Computed values

Ga₅P₃Se₃ [No. 25], Se_P center, 2g (0, 0.17, 0.25)
functional: hybrid DFT (HSE06)
(+1/0) charge transition level above the VBM: 1.57 eV
donor ionization energy (+1/0): 0.03 eV

LaBiCu2O2S2 [P4mm], S vacancy, site 1a at 0 0 0.51
functional: r²SCAN with HSE06 band edges
remark: further charges may be stable
(+2/0) charge transition level above the VBM: 0.76 eV
(+2/0) charge transition level below the CBM: 0.66 eV

Cs2I4O11 [P21/c], O vacancy, site 4e at 0.4 0.03 0.61
functional: hybrid DFT (HSE06)
(+2/0) charge transition level above the VBM: 1.86 eV
(+2/0) charge transition level below the CBM: 2.47 eV

KTP-type RbTiO(PO₄), Hᵢ center
functional: r²SCAN with HSE06 band edges
(+1/0) charge transition level above the VBM: 3.99 eV
donor ionization energy (+1/0): 0.80 eV

Bi3Al5O12 [Ia-3d], Bi on Al's site, site 16a at 0 0 0
functional: r²SCAN with HSE06 band edges
remark: further charges may be stable
(+2/0) charge transition level above the VBM: 1.32 eV
(+2/0) charge transition level below the CBM: 3.04 eV

Al2CS [I-42d], C on S's site
functional: r²SCAN with HSE06 band edges
remark: further charges may be stable
(+4/+3) charge transition level above the VBM: 0.32 eV
(+4/+3) charge transition level below the CBM: 2.20 eV
(+3/+2) charge transition level above the VBM: 0.36 eV
(+3/+2) charge transition level below the CBM: 2.16 eV
(+2/-1) charge transition level above the VBM: 0.84 eV
(+2/-1) charge transition level below the CBM: 1.68 eV

Ag₂In₂Se₃S [No. 5], Cr_In center
functional: hybrid DFT (HSE06)
(+1/0) charge transition level above the VBM: 0.11 eV
donor ionization energy (+1/0): 1.06 eV
acceptor ionization energy (0/-1): 1.02 eV
(0/-1) charge transition level below the CBM: 0.15 eV

rhombohedral YOF [No. 166], Mg_Y center
functional: hybrid DFT (HSE06)
remark: further charges may be stable
(+2/+1) charge transition level above the VBM: 0.82 eV
(+2/+1) charge transition level below the CBM: 5.83 eV
(+1/-1) charge transition level above the VBM: 1.71 eV
(+1/-1) charge transition level below the CBM: 4.93 eV

cubic Y2O3 [Ia-3], Hf on Y's site next to Hf on Y's site
functional: DFT (r2SCAN)
remark: at or just beyond a band edge in HSE06
(-1/-2) charge transition level above the VBM: 4.97 eV

c-Si, (Sb_Si–Siᵢ) defect complex
functional: hybrid DFT (HSE06)
(+3/+2) charge transition level above the VBM: 0.27 eV
(+3/+2) charge transition level below the CBM: 0.87 eV

NaBa4Sb3O12 [Im-3m], Na vacancy
functional: r²SCAN with HSE06 band edges
remark: further charges may be stable
acceptor ionization energy (0/-1): 0.68 eV
(0/-1) charge transition level below the CBM: 2.90 eV

ferroelectric orthorhombic HfO₂, Mg_Hf center
functional: r²SCAN with HSE06 band edges
remark: further charges may be stable
(0/-2) charge transition level above the VBM: 1.21 eV
(0/-2) charge transition level below the CBM: 4.88 eV

PtSnSe [No. 29], V_Sn center
functional: r²SCAN with HSE06 band edges
(+2/+1) charge transition level above the VBM: 0.49 eV
(+2/+1) charge transition level below the CBM: 0.15 eV
(+1/0) charge transition level above the VBM: 0.64 eV
donor ionization energy (+1/0): 0.00 eV

β-Ca₃Al₂N₄, Tb_Ca center, 4e site (0, 0.1, 0.25)
functional: hybrid DFT (HSE06)
remark: further charges may be stable; 4f levels left out
(+1/0) charge transition level above the VBM: 3.69 eV
donor ionization energy (+1/0): 0.06 eV

HgZn₃Se₄ [No. 31], V_Se center, on the 2a site, fractional coordinates 0, 0.16, 0.4
functional: DD-RSH-CAM
remark: further charges may be stable
(+2/0) charge transition level above the VBM: 1.01 eV
(+2/0) charge transition level below the CBM: 1.19 eV

orthorhombic La₂TiO₅, N_O center, direct coordinates 0.26 0.25 0.38, Wyckoff symbol 4c
functional: r²SCAN with HSE06 band edges
(+3/+2) charge transition level above the VBM: 1.54 eV
(+3/+2) charge transition level below the CBM: 3.58 eV
acceptor ionization energy (0/-1): 2.04 eV
(0/-1) charge transition level below the CBM: 3.08 eV

Rb₂ZnH₄ [No. 62], Sr_Rb center, direct coordinates 0.02 0.25 0.18, Wyckoff symbol 4c
functional: r²SCAN with HSE06 band edges
(+1/-1) charge transition level above the VBM: 4.80 eV
(+1/-1) charge transition level below the CBM: 0.39 eV

wurtzite AlN [No. 186], (O_N–S_N) defect complex
functional: hybrid DFT (HSE06)
(+2/0) charge transition level above the VBM: 4.30 eV
(+2/0) charge transition level below the CBM: 1.30 eV

RbBe₂P₃O₁₀ [No. 15], N_O center, 8f site, fractional coordinates 0.05, 0.27, 0.65
functional: r²SCAN with HSE06 band edges
(+1/0) charge transition level above the VBM: 0.15 eV
donor ionization energy (+1/0): 7.45 eV
acceptor ionization energy (0/-1): 2.62 eV
(0/-1) charge transition level below the CBM: 4.97 eV

rock-salt PbS, Moᵢ center
functional: r²SCAN+rVV10 with HSE06 band edges
remark: further charges may be stable
(+4/+3) charge transition level above the VBM: 0.47 eV
(+4/+3) charge transition level below the CBM: 0.34 eV
(+3/+2) charge transition level above the VBM: 0.63 eV
(+3/+2) charge transition level below the CBM: 0.18 eV

GaAl₂Sb₃ [No. 9], Mg_Ga center
functional: DD-RSH-CAM
acceptor ionization energy (0/-1): 0.03 eV
(0/-1) charge transition level below the CBM: 1.61 eV

CdAl₄As₄Se [No. 160], Al_Cd center
functional: r²SCAN with HSE06 band edges
(+1/0) charge transition level above the VBM: 2.19 eV
donor ionization energy (+1/0): 0.04 eV

CsAgHfTe₃ [No. 11], F_Te center, 2e site (0.75, 0.25, 0.43)
functional: hybrid DFT (HSE06)
(+1/0) charge transition level above the VBM: 0.73 eV
donor ionization energy (+1/0): 0.05 eV

Ta₆O₁₃(TeO₃)₂ [No. 176], Teᵢ center
functional: r²SCAN+rVV10 with HSE06 band edges
remark: further charges may be stable
(+4/+2) charge transition level above the VBM: 2.13 eV
(+4/+2) charge transition level below the CBM: 2.21 eV
(+2/-1) charge transition level above the VBM: 2.71 eV
(+2/-1) charge transition level below the CBM: 1.62 eV
(-1/-2) charge transition level above the VBM: 3.03 eV
(-1/-2) charge transition level below the CBM: 1.31 eV